| formula | space group | theory | E_g (PBE+SOC) [eV] |
|---|---|---|---|
| rhombohedral Pb3In2Se3Cl2 | R3m | PBE with spin-orbit coupling | 0.00 |